Computed values

We ran r²SCAN+rVV10 on Ruddlesden-Popper Sr5Ti4O13 with 2 Zr for Ti in 2 formula units (lowest arrangement found, stress-free, space group Cc) (remark: not checked against measurements) and found that its effective CN of Ti atoms is 5.9, its greatest distance of any Ti atom from its ideal site is 0.16 angstrom, its average bond length at the Zr sites is 2.066 angstrom, its shortest Zr bond length is 2.045 angstrom, its effective CN of Zr atoms is 5.9 and its greatest distance of any Zr atom from its ideal site is 0.02 angstrom.